First-principles data

When Mo1 Na4 O8 W1 in F4̄3m, no. 216 is calculated with PBEsol (remark: doubtful: it includes the strain energy of another functional's geometry), the mixing enthalpy with respect to Fd3̄m Na₂MoO₄ and Fd3̄m Na₂WO₄ is -0.060 meV per atom.